Compound  Space group  Functional  r2SCAN electron mean free path at 300 K, including any spin-orbit correction [nm]  ρph(300 K) from r2SCAN with any SOC correction [μΩ cm]
yttrium aluminum sulfide (Y5AlS4)  No. 87  phonons alone in r2SCAN, at 300 K  8.6  27.59